When the gas-phase reaction MoOF4 + cyclo[OSiH2OSiH2OSiH2OSiH2] → MoO(OSiH2OSiH2OSiH2OSiH2F)F3 (second reactant: a molecular model of a siloxane ring of four Si; surface modeled: silica) is calculated with PBE0-D3(BJ)//ωB97X-D3(BJ) (remark: not checked against measurements; the new group bends back onto the metal, which a surface may not allow), the ΔrH(298 K) is -66.1 kJ mol⁻¹. We ran r2SCAN+rVV10 on the etch step (*O)3Si(OH) + HF(g) + HF(g) → (*O)2SiF(OH) + *OH + HF(g) (HF breaking the Si-O back bond, with a second HF as the proton's relay) on amorphous SiO2 surface with 1.4 free OH/nm² (at the Si that starts bonded to O at 1.62, O at 1.64, O at 1.64 and O at 1.66 Å, whose 1.66 Å bond breaks, 1.45 nm² cell) (remark: not checked against measurements; one patch of a glass that a learned potential made; one site of one small amorphous model; other bonds change too; the surface is metastable, as it has a lower form) and found that its overall reaction energy (isolated reactants to isolated products) is -2.25 eV, its energy of the adsorbed products relative to the separated reactants is -2.87 eV and its energy required to desorb the volatile reaction product is 0.63 eV. We ran HSE06 on a pair made of a gallium monovacancy and a tungsten-on-indium substitution in monoclinic IGZO (InGaZnO4) (No. 10) (Ga and Zn ordered in rows, charge +2, spin 1, on the In site with 6 O at a mean 2.19 Å, about C1 symmetry, nucleus: O with 2 Ga at 1.89 to 2.17 Å and 2 Zn at 1.98 to 1.99 Å, 4.27 Å from the atom with the most spin) and found that its principal component of A(¹⁷O) with the smallest absolute value is -4.14 MHz, its ¹⁷O principal hyperfine coupling constant (middle by magnitude) is -4.18 MHz, its ¹⁷O A-tensor eigenvalue of largest magnitude is -22.9 MHz and its core-polarization contribution to the ¹⁷O isotropic hyperfine coupling constant is 5.15 MHz. When F-substituted a-HfO2 (initially bare, 10.0 O nm⁻² replaced, 2 F for each) (1.20 nm² cell) is calculated with HSE06//r2SCAN+rVV10 (remark: a rebuilt layer, which a real surface needn't reach; one patch of a glass that a learned potential made; the slab may be too thin), the valence band maximum of the slab's upper half relative to vacuum is -9.87 eV and the vacuum-referenced CBM projected on the upper half of the slab is -4.16 eV. When Cl at the Σ5 (310)[001] symmetric tilt grain boundary in fcc Cu (substituting for Cu 1.6 Å from the boundary plane, one solute atom per 0.81 nm²) is calculated with r2SCAN (remark: this method missed its lab check), the dopant or impurity segregation energy, bulk Cu substitutional site as zero (negative if trapped) is -0.62 eV. When substitutional Re at the W site in a freestanding 2H-WSe2 monolayer under a compressive biaxial strain of 2% is calculated with r2SCAN+rVV10+SOC (remark: such values missed their lab check), the (1+/0) charge transition level above the VBM is 0.83 eV, the (1+/0) charge transition level below the CBM is 0.59 eV, the Fermi-level position of the +1/0 charge-state transition, with the vacuum level as zero is -4.19 eV, the (0/1−) charge transition level above the VBM is 1.52 eV, the (0/1−) charge transition level below the CBM is -0.10 eV and the Fermi-level position of the 0/-1 charge-state transition, with the vacuum level as zero is -3.51 eV. We ran r2SCAN on grain-boundary Mn in bcc Mo, S3 (112)[1-10] symmetric tilt boundary (most stable site, one solute atom per 0.73 nm²) and found that its closest Mn-Mo separation at the solute atom is 2.69 angstrom, its Bader charge of solute Mn is 0.20 e, its Hirshfeld-projected local moment on the Mn impurity atom is 3.30 Bohr magnetons and its Voronoi volume of the Mn solute is 15.8 Å3. We ran B2GP-PLYP-D3(BJ)//ωB97X-D3(BJ) on gaseous ZnMe(SiH3) (name: methyl(silyl)zinc) (remark: not checked against measurements; the ion is at best metastable) and found that its AEA is -0.13 eV and its VDE (anion) is 0.51 eV. We ran transition-state theory on RPBE//r2SCAN+rVV10 on the etch step (*Si)SiCl3 → *SiCl + SiCl2(g) (SiCl2 leaving; once the site has reacted with 2 HCl) on Si(100)-(2×1) surface with every surface dimer terminated by one Cl per atom (1.18 nm² cell) (remark: r2SCAN+rVV10 missed its lab check on barriers; includes the strain of a crowded layer) and found that its log10 of the rate constant for crossing the barrier (in s⁻¹) at 25 °C is -10.5, its log10 of the rate constant for crossing the barrier (in s⁻¹) at 250 °C is -0.4 and its log10 of the rate constant for crossing the barrier (in s⁻¹) at 600 °C is 5.0. When the gas-phase reaction Cu(iPr-amd)2 → Cu(iPr-amd) + iPr-amd (iPr-amd: N,N'-diisopropylacetamidinato) is calculated with ωB97M-V//PBE0-D3(BJ) (remark: not checked against measurements), the bond dissociation energy at 298 K (as an enthalpy) is 264.1 kJ mol⁻¹, the reaction Gibbs free energy at 298 K and 1 bar is 199 kJ mol⁻¹, the reaction Gibbs free energy at 500 K and 1 bar is 152 kJ mol⁻¹ and the reaction Gibbs free energy at 700 K and 1 bar is 105 kJ mol⁻¹. When a Ga atom (bonded to 4 O; 3.57 Å from the defect) at interstitial H (charge +1; as a hydroxyl; nearest metals Ga at 2.3 Å, Zn at 2.5 Å, Zn at 2.9 Å, In at 3.0 Å and In at 3.1 Å) in amorphous In-Ga-Zn oxide (In:Ga:Zn = 2:2:1) is calculated with LAK on r2SCAN geometries (remark: such values missed their lab check; a learned potential made the glass), the ⁷¹Ga C_Q is -12.1 MHz. We ran rev-vdW-DF2 on the reaction RuO(Cp)* → RuO* + (Cp)* on Ru(10-15) (remark: this method puts whole depositions too far uphill) and found that its surface reaction energy ΔE, each adsorbate in its own cell is -0.44 eV.